wurtzite GaN(0001) capacitor with short-circuited V(110) electrodes, 8 cation planes thick, bcc V strained to fit the film, single domain, planes counted from the interface that the polarization points away from by r2SCAN+rVV10 (remark: not checked against measurements; an interface reacted) → mean cation Bader charge in cation plane 1 0.89 e, mean cation Bader charge in cation plane 2 1.61 e, mean cation Bader charge in cation plane 3 1.62 e, mean cation Bader charge in cation plane 4 1.62 e, mean cation Bader charge in cation plane 5 1.62 e, mean cation Bader charge in cation plane 6 1.62 e
ferroelectric o-phase (Pca21) Hf₀.₅Zr₀.₅O₂ (001) layer between two grounded Ti-terminated TiN (111) contacts, 8 cation planes thick, ordered alloy, rock-salt TiN strained to fit the film, abrupt single-domain model, polarization counted from cubic fluorite, with Zr in place of all the outermost cations at its top interface, polarized away from the top interface, planes counted from the interface that the polarization points away from by r2SCAN+rVV10 (remark: not checked against measurements; the film became distorted at an interface) → mean cation Bader charge in cation plane 1 2.23 e, mean cation Bader charge in cation plane 2 2.66 e, mean cation Bader charge in cation plane 3 2.67 e, mean cation Bader charge in cation plane 4 2.67 e, mean cation Bader charge in cation plane 5 2.67 e, mean cation Bader charge in cation plane 6 2.64 e
(111)-oriented polar orthorhombic ZrO₂ (space group Pca2_1) between short-circuited (0001)-oriented ruthenium electrodes, 6 cation planes thick, hcp Ru strained to fit the film, abrupt single-domain model, polarization counted from cubic fluorite, with 1/2 H added for each outermost cation at its top interface, polarized away from the top interface, planes counted from the interface that the polarization points away from by r2SCAN+rVV10 (remark: not checked against measurements) → mean cation Bader charge in cation plane 1 2.61 e, mean cation Bader charge in cation plane 2 2.68 e, mean cation Bader charge in cation plane 3 2.68 e, mean cation Bader charge in cation plane 4 2.68 e, mean cation Bader charge in cation plane 5 2.68 e, mean cation Bader charge in cation plane 6 2.52 e
a shorted capacitor of polar (Pca21) Hf0.5Zr0.5O2 (111) between Pt(111) electrodes, 6 cation planes thick, ordered alloy, fcc Pt strained to fit the film, abrupt single-domain model, polarization counted from cubic fluorite, polarized from bottom to top, with one O vacancy just above cation plane 5 from the bottom (by its place in the cubic fluorite), on a site that is fourfold in the bulk, one per 45 Å², neutral cell, planes counted from the interface that the polarization points away from by r2SCAN+rVV10 (remark: not checked against measurements; an electrode reconstructed) → mean cation Bader charge in cation plane 1 2.62 e, mean cation Bader charge in cation plane 2 2.67 e, mean cation Bader charge in cation plane 3 2.67 e, mean cation Bader charge in cation plane 4 2.67 e, mean cation Bader charge in cation plane 5 2.63 e, mean cation Bader charge in cation plane 6 2.52 e
a shorted capacitor of wurtzite Al0.67Sc0.33N (0001) between VN(001) electrodes, 8 cation planes thick, ordered alloy with zigzag chains of the rarer cation, rock-salt VN strained to fit the film, abrupt single-domain model, planes counted from the interface that the polarization points away from by r2SCAN+rVV10 (remark: not checked against measurements) → mean cation Bader charge in cation plane 1 2.22 e, mean cation Bader charge in cation plane 2 2.23 e, mean cation Bader charge in cation plane 3 2.23 e, mean cation Bader charge in cation plane 4 2.23 e, mean cation Bader charge in cation plane 5 2.23 e, mean cation Bader charge in cation plane 6 2.23 e
(001)-oriented polar orthorhombic HfO₂ (space group Pca2_1) between short-circuited (110)-oriented molybdenum electrodes, 8 cation planes thick, bcc Mo strained to fit the film, abrupt single-domain model, polarization counted from cubic fluorite, polarized from bottom to top, with one O moved from the film's outermost layer into the electrode at the bottom interface, one per 79 Å², neutral cell, planes counted from the interface that the polarization points away from by r2SCAN+rVV10 (remark: not checked against measurements) → mean cation Bader charge in cation plane 1 2.40 e, mean cation Bader charge in cation plane 2 2.65 e, mean cation Bader charge in cation plane 3 2.65 e, mean cation Bader charge in cation plane 4 2.66 e, mean cation Bader charge in cation plane 5 2.66 e, mean cation Bader charge in cation plane 6 2.66 e
wurtzite AlN(0001) capacitor with short-circuited Pt(111) electrodes, 8 cation planes thick, fcc Pt strained to fit the film, abrupt single-domain model, with 1/3 N removed and 1/3 O added for each outermost cation at its top interface, polarized away from the top interface, planes counted from the interface that the polarization points away from by r2SCAN+rVV10 (remark: not checked against measurements; an electrode reconstructed) → mean cation Bader charge in cation plane 1 2.41 e, mean cation Bader charge in cation plane 2 2.40 e, mean cation Bader charge in cation plane 3 2.40 e, mean cation Bader charge in cation plane 4 2.40 e, mean cation Bader charge in cation plane 5 2.40 e, mean cation Bader charge in cation plane 6 2.40 e
wurtzite Al₀.₆₇Sc₀.₃₃N(0001) capacitor with short-circuited Pt(111) electrodes, 8 cation planes thick, ordered alloy with zigzag chains of the rarer cation, fcc Pt strained to fit the film, abrupt single-domain model, polarized from bottom to top, with one N vacancy in the layer of cation plane 5 from the bottom, one per 55 Å², neutral cell, planes counted from the interface that the polarization points away from by r2SCAN+rVV10 (remark: not checked against measurements) → mean cation Bader charge in cation plane 1 2.23 e, mean cation Bader charge in cation plane 2 2.23 e, mean cation Bader charge in cation plane 3 2.23 e, mean cation Bader charge in cation plane 4 2.13 e, mean cation Bader charge in cation plane 5 2.06 e, mean cation Bader charge in cation plane 6 2.23 e
short-circuited capacitor of tetragonal P4mm BaTiO₃(001) with O-terminated RuO₂(110) electrodes, 11 cation planes thick, ending in TiO2, rutile RuO2 strained to fit the film, abrupt single-domain model, polarity named as it started, planes counted from the interface that the polarization points away from by r2SCAN+rVV10 (remark: not checked against measurements; the film didn't stay uniform, so its phase and any polarization are only the starting ones) → mean cation Bader charge in cation plane 1 2.24 e, mean cation Bader charge in cation plane 2 1.56 e, mean cation Bader charge in cation plane 3 2.27 e, mean cation Bader charge in cation plane 4 1.56 e, mean cation Bader charge in cation plane 5 2.28 e, mean cation Bader charge in cation plane 6 1.56 e
a shorted capacitor of wurtzite ZnO (0001) between Ti-ended TiC(111) electrodes, 8 cation planes thick, rock-salt TiC strained to fit the film, single domain, planes counted from the interface that the polarization points away from by r2SCAN+rVV10 (remark: not checked against measurements; the electrode is strained by up to 5.7%; an interface reacted) → mean cation Bader charge in cation plane 1 1.23 e, mean cation Bader charge in cation plane 2 1.24 e, mean cation Bader charge in cation plane 3 1.26 e, mean cation Bader charge in cation plane 4 1.26 e, mean cation Bader charge in cation plane 5 1.26 e, mean cation Bader charge in cation plane 6 1.27 e
wurtzite AlN(0001) capacitor with short-circuited Pd(001) electrodes, 8-cation-layer monodomain film, abrupt interfaces, face-centered cubic palladium strained to match, polarization pointing from the first layer to the last by r2SCAN+rVV10 (remark: not checked against measurements) → mean cation Bader charge in cation plane 1 2.39 e, mean cation Bader charge in cation plane 2 2.39 e, mean cation Bader charge in cation plane 3 2.40 e, mean cation Bader charge in cation plane 4 2.40 e, mean cation Bader charge in cation plane 5 2.40 e, mean cation Bader charge in cation plane 6 2.40 e
(001)-oriented polar orthorhombic Hf₀.₅Zr₀.₅O₂ (space group Pca2_1) between short-circuited (110)-oriented molybdenum electrodes, 8 cation planes thick, ordered alloy, bcc Mo strained to fit the film, abrupt single-domain model, polarization counted from cubic fluorite, with Hf in place of all the outermost cations at its top interface, polarized away from the top interface, planes counted from the interface that the polarization points away from by r2SCAN+rVV10 (remark: not checked against measurements) → mean cation Bader charge in cation plane 1 2.44 e, mean cation Bader charge in cation plane 2 2.67 e, mean cation Bader charge in cation plane 3 2.67 e, mean cation Bader charge in cation plane 4 2.67 e, mean cation Bader charge in cation plane 5 2.67 e, mean cation Bader charge in cation plane 6 2.67 e